Tl2InGaTe4 [I-42m, #121], temperature: 300; r2SCAN+rVV10; lattice thermal conductivity along c at 300 K by the Boltzmann equation in r2SCAN 0.86 W/(m K)
GeSiO4 [Cmmm, #65], temperature: 300; r²SCAN; lattice thermal conductivity along c at 300 K by the Boltzmann equation in r2SCAN 68.51 W/(m K)
InAl3As4 [I-42m, #121], temperature: 300; r2SCAN+rVV10; lattice thermal conductivity along c at 300 K by the Boltzmann equation in r2SCAN 24.90 W/(m K)
γ-magnesium orthosilicate, temperature: 300, grain: 20; r²SCAN; lattice thermal conductivity along c at 300 K by the Boltzmann equation in r2SCAN 33.38 W/(m K) [expt.: Mg2SiO4 (forsterite, Pnma): thermal conductivity = 5.12 W/(m K)]
BiGaO3 [R3c, #161], temperature: 300; r²SCAN; lattice thermal conductivity along c at 300 K by the Boltzmann equation in r2SCAN 4.62 W/(m K)
CuAuSiTe3 [P21, #4], temperature: 300; r²SCAN; lattice thermal conductivity along c at 300 K by the Boltzmann equation in r2SCAN 0.49 W/(m K)
PtGaSe3 [P-3m1], temperature: 300; r2SCAN+rVV10; lattice thermal conductivity along c at 300 K by the Boltzmann equation in r2SCAN 0.77 W/(m K)
TiPdPb [F-43m, #216], temperature: 300, grain: 50; r²SCAN; lattice thermal conductivity along c at 300 K by the Boltzmann equation in r2SCAN 9.12 W/(m K)
CsNbMoTe4 [Pbcm, #57], temperature: 300; r²SCAN; lattice thermal conductivity along c at 300 K by the Boltzmann equation in r2SCAN 2.51 W/(m K)
Sm2O2(O2) [C2/m, #12], temperature: 300; r²SCAN; lattice thermal conductivity along c at 300 K by the Boltzmann equation in r2SCAN 9.72 W/(m K); rise in the lattice thermal conductivity in r2SCAN at 300 K with one isotope of each element 2.3 %
ZnBeTe2 [I-42d], temperature: 300; r2SCAN+rVV10; lattice thermal conductivity along c at 300 K by the Boltzmann equation in r2SCAN 15.89 W/(m K); rise in the lattice thermal conductivity in r2SCAN with dispersion forces at 300 K with one isotope of each element 6.0 %
rock-salt aluminum nitride, temperature: 300, grain: 20; r²SCAN; lattice thermal conductivity along c at 300 K by the Boltzmann equation in r2SCAN 75.30 W/(m K) [expt.: AlN (P63mc): thermal conductivity = 180 W/(m K) (substrate ceramic)]
BeGa2GeN4 [I-42m, #121], temperature: 300; r²SCAN; lattice thermal conductivity along c at 300 K by the Boltzmann equation in r2SCAN 84.35 W/(m K); rise in the lattice thermal conductivity in r2SCAN at 300 K with one isotope of each element 15.4 %
La2GaAlO6 [P21/c, #14], temperature: 300; r²SCAN; lattice thermal conductivity along c at 300 K by the Boltzmann equation in r2SCAN 5.39 W/(m K)
MgSnSb2 [I-42d], temperature: 300; r²SCAN; lattice thermal conductivity along c at 300 K by the Boltzmann equation in r2SCAN 9.99 W/(m K)
Y2Si7O2 [R-3m, #166], temperature: 300; r²SCAN; lattice thermal conductivity along c at 300 K by the Boltzmann equation in r2SCAN 4.87 W/(m K)
Sn5TeS4 [Cc, #9], temperature: 300; r2SCAN+rVV10; lattice thermal conductivity along c at 300 K by the Boltzmann equation in r2SCAN 1.70 W/(m K)
Be2GeS4 [I-42m, #121], temperature: 300; r2SCAN+rVV10; lattice thermal conductivity along c at 300 K by the Boltzmann equation in r2SCAN 29.64 W/(m K)
Se5S [C2], temperature: 300; r2SCAN+rVV10; lattice thermal conductivity along c at 300 K by the Boltzmann equation in r2SCAN 2.94 W/(m K)
Si2TeS [P1, #1], temperature: 300; r2SCAN+rVV10; lattice thermal conductivity along c at 300 K by the Boltzmann equation in r2SCAN 1.90 W/(m K)
Rb2TlGaTe4 [I-42m, #121], temperature: 300; r²SCAN; lattice thermal conductivity along c at 300 K by the Boltzmann equation in r2SCAN 1.31 W/(m K)
Cs4ZnBeSn2Te8 [Cc], temperature: 300; r²SCAN; lattice thermal conductivity along c at 300 K by the Boltzmann equation in r2SCAN 0.17 W/(m K)
ScAlSe3 [R3m, #160], temperature: 300; r2SCAN+rVV10; lattice thermal conductivity along c at 300 K by the Boltzmann equation in r2SCAN 2.38 W/(m K)
CsInSb4 [Pnma, #62], temperature: 300; r²SCAN; lattice thermal conductivity along c at 300 K by the Boltzmann equation in r2SCAN 0.50 W/(m K)